Crystal  Space group  System  Method  Remark  Result
triclinic SbTeSe4  P-1, #2  gap: HSE06, wavelength: 193, period: 100, width: 30, height: 150  an index that was given by hand  with an index that was given by hand  wire-grid extinction ratio at 193 nm 16.3 dB; wire-grid transmittance at 193 nm 28 %; film's refractive index n at 193 nm 1.37; film's extinction coefficient k at 193 nm 1.97
stoiberite (Cu5V2O10)  -  -  Meep, on r2SCAN+U with the gap of HSE06  -  wire-grid extinction ratio at 193 nm 36.9 dB; wire-grid transmittance at 193 nm 29 %
orthorhombic Ca3Ga4O9  Cmm2, #35  -  Meep, on r2SCAN with the gap of HSE06  -  wire-grid extinction ratio at 193 nm 7.6 dB; wire-grid transmittance at 193 nm 62 %
Mg3Ga4O9  Cmm2  -  Meep, on r2SCAN with the gap of HSE06  -  wire-grid extinction ratio at 193 nm 7.9 dB; wire-grid transmittance at 193 nm 60 %
AuCu3-type YPd3  -  -  Meep, on r2SCAN  -  wire-grid extinction ratio at 193 nm 13.0 dB; wire-grid transmittance at 193 nm 27 %
tetragonal Ga2VO4  P4122, #91  gap: HSE06, wavelength: 193, period: 100, width: 30, height: 150  Meep, on r2SCAN+U with the gap of HSE06  -  wire-grid extinction ratio at 193 nm 8.5 dB; wire-grid transmittance at 193 nm 60 %
vaterite-type erbium orthoborate  C2/c, #15  gap: HSE06, wavelength: 193, period: 100, width: 30, height: 118  Meep, on r2SCAN with the gap of HSE06  -  wire-grid extinction ratio at 193 nm 0.3 dB; wire-grid transmittance at 193 nm 100 %
Cu2InAlSe4  I-4  -  Meep, on r2SCAN with the gap of HSE06  -  wire-grid extinction ratio at 193 nm 36.0 dB; wire-grid transmittance at 193 nm 26 %